Q: What does HSE06 give for Sc substituting for Al in chalcopyrite AgAlS2 [I-42d] (25% Sc)?
A: The calculated widest gap near the Fermi level is 3.090 eV and the calculated gap between filled and empty levels is 3.090 eV.
In the lab, undoped AgAlS2 (chalcopyrite, I-42d) shows a band gap of 3.13 eV.

Q: What does LDA give for a neutral interstitial He atom in ordered AlTa0.5Nb0.5O4 [Cm, No. 8] (36-atom cell, from the pure elements) (remark: doubtful: it includes the strain energy of another functional's geometry)?
A: The defect formation energy is 0.07 eV.

Q: What does optB88-vdW give for the PdPtAs4 (001) surface [P21/c, No. 14] (6.0 Å film)?
A: The ionization energy is 5.15 eV.

Q: What does GGA-PBEsol give for a P dopant on a C site (site 2 of 2) in Ti8C3N4 [C2/m, No. 12] (1 in 6)?
A: The density of states within about 0.4 eV of the Fermi level is 0.367 states/eV per atom.